r²SCAN gives C substituting for N in LaPdGeN (P4/nmm) (1 in 8) a density of states within about 0.4 eV of the Fermi level of 0.363 states/eV per atom.

r²SCAN gives Co$_{Cr}$ in WCr$_{4}$Al (F$\bar{4}$3m, No. 216) (1 of 16 replaced) a density of states within about 0.4 eV of the Fermi level of 0.756 states/eV per atom.

HSE06 gives Mg$_{As}$ in Cu$_{3}$AsSe$_{4}$ (I$\bar{4}$2m, No. 121) (1 of 4 replaced) a density of states within about 0.4 eV of the Fermi level of 0.297 states/eV per atom.

HSEsol predicts that VW5Mo6 (Immm) has a density of states within about 0.4 eV of the Fermi level of 0.363 states/eV per atom.

GGA-PBEsol predicts that TiNb$_{5}$Mo$_{6}$ (Immm, No. 71) has a density of states within about 0.4 eV of the Fermi level of 0.853 states/eV per atom, a shear modulus (Hill average) of 69.68 GPa, a Young's modulus (Hill average) of 189.4 GPa, a Poisson's ratio (Hill average) of 0.359, a longitudinal speed of sound in a polycrystal of 5.827 km/s and a transverse speed of sound in a polycrystal of 2.732 km/s.

GGA-PBEsol predicts that Y$_{Pd}^{0}$ in YPdAs$_{2}$ (C2/m, No. 12) (32 atoms per supercell) (remark: doubtful: it relaxed to a cell whose proportions differ from the given one's by over 8%) has a density of states within about 0.4 eV of the Fermi level of 0.515 states/eV per atom.

GGA-PBEsol predicts that V$_{La}^{0}$ (next to 4 Ge, 4 La, 8 Ni and 6 P) in La$_{2}$Ni$_{4}$GeP$_{3}$ (P4mm, No. 99) (30 atoms per supercell) has a density of states within about 0.4 eV of the Fermi level of 0.601 states/eV per atom.

GGA-PBEsol gives FeB-type TiB a density of states within about 0.4 eV of the Fermi level of 0.541 states/eV per atom.

HSE06 predicts that Br$_{S}$ in NiRh$_{2}$S$_{4}$ (I4$_{1}$/amd, No. 141) (1 of 16 replaced) has a density of states within about 0.4 eV of the Fermi level of 0.430 states/eV per atom.

HSE06 predicts that Zn$_{In}$ in La$_{6}$In$_{2}$NO (Fm$\bar{3}$m, No. 225) (1 of 8 replaced) has a density of states within about 0.4 eV of the Fermi level of 0.430 states/eV per atom.

MS2 predicts that TiAuAl$_{2}$ (P4/mmm, No. 123) has a density of states within about 0.4 eV of the Fermi level of 0.458 states/eV per atom.

BEEF-vdW predicts that La$_{2}$Pt$_{3}$NiSi$_{4}$ (P$\bar{4}$m2, No. 115) has a density of states within about 0.4 eV of the Fermi level of 0.555 states/eV per atom.

SOGGA predicts that Rh$_{3}$Sn$_{7}$ (Im$\bar{3}$m, No. 229) has a density of states within about 0.4 eV of the Fermi level of 0.401 states/eV per atom.

r2SCAN+rVV10 gives V$_{Ni}^{0}$ in Sc$_{3}$Pd$_{2}$Ni (P4/mmm, No. 123) (24 atoms per supercell) a density of states within about 0.4 eV of the Fermi level of 0.655 states/eV per atom.

HSE12 gives W$_{V}$ in γ-VH$_{2}$ (Fm$\bar{3}$m, No. 225) (1 of 16 replaced) a density of states within about 0.4 eV of the Fermi level of 0.370 states/eV per atom.

HSE06 gives V$_{N}^{0}$ (next to 2 Hf and 4 Zr) in ordered Hf$_{0.5}$Zr$_{1.5}$N (P$\bar{3}$m1, No. 164) (36 atoms per supercell) a density of states within about 0.4 eV of the Fermi level of 0.526 states/eV per atom.